ordered Hg0.8Zn0.2Se0.8Te0.2 (space group Imm2) by DFT-r2SCAN => ΔEf -0.31 eV atom⁻¹
Ti4NiGaN2 (space group P-6m2) by DFT-PBEsol => ΔEf -1.22 eV atom⁻¹
dinickel silicide (space group Fm-3m) by DFT (LDA) => ΔEf -0.41 eV atom⁻¹; vs experimental value: Ni2Si (anti-PbCl2 type, low-temperature form, Pnma): formation enthalpy = -132 kJ/mol, or -0.455 eV/atom (298 K)
ZrTaNb6 (space group Amm2) by MACE-MPA-0 (machine-learned potential) => ΔEf 0.04 eV atom⁻¹
Rb2NaCrI6 (space group P-3m1) by DFT-r2SCAN => ΔEf -1.37 eV atom⁻¹
AuCu2Hg (space group I-4m2) by BEEF-vdW => ΔEf 0.15 eV atom⁻¹
NbGe2O6 (space group P-31m) by DFT-r2SCAN (remark: doubtful: a missing or small moment may come from starting with too little spin, or none) => ΔEf -2.11 eV atom⁻¹
YAuSnS3 (space group Cmcm) by PET-OMat-S (machine-learned potential) => ΔEf -1.03 eV atom⁻¹
Hg4PbSe4Te (space group Imm2) by PET-OMat-S+D3(BJ) (machine-learned potential) => ΔEf -0.14 eV atom⁻¹
ZrCo3 (space group Pm-3m) by DFT-PBEsol => ΔEf -0.17 eV atom⁻¹
Mg2RuIn (space group P63/mmc) by TM => ΔEf -0.01 eV atom⁻¹
Nb3Mo13 (space group Amm2) by mBEEF (remark: doubtful: it includes the strain energy of another functional's geometry) => ΔEf -0.06 eV atom⁻¹